CdCa4O5 in P4/nmm, tetragonal was studied in r2SCAN meta-GGA, where its net moment equals 0.0 μB per atom.

Nb2W2Al11 in C2/m was studied in DFT (PBE), where its net moment equals 0.0 μB per atom.

Within r²SCAN+rVV10, LuYTe3 in R-3 is found to have a net moment of 0.0 μB per atom.

GaSr4Ge3 in Pmm2, orthorhombic was studied in r2SCAN meta-GGA, where its net moment equals 0.0 μB per atom.

Li2TlO2H in Amm2, orthorhombic was studied in rev-vdW-DF2, where its net moment equals 0.0 μB per atom.

NbBaO2N in Pma2, orthorhombic was studied in HSE06 hybrid DFT, where its net moment equals 0.0 μB per atom.

Within r2SCAN meta-GGA, Ru2HfMg2 in I4/mmm, tetragonal is found to have a net moment of 0.0 μB per atom.

Within r2SCAN meta-GGA, tetraphosphorus nonaoxide in Pm, monoclinic is found to have a net moment of 0.0 μB per atom.

Within r2SCAN meta-GGA, Ga2Ca in Imma, orthorhombic is found to have a net moment of 0.0 μB per atom.

stannite-type CdCu2GeTe4 was studied in r2SCAN meta-GGA, where its net moment equals 0.0 μB per atom.

Within r²SCAN+rVV10, LaBrCl in I4mm, tetragonal is found to have a net moment of 0.0 μB per atom.

Within r2SCAN meta-GGA, Mg2BaSe3 in Cmc21, orthorhombic is found to have a net moment of 0.0 μB per atom.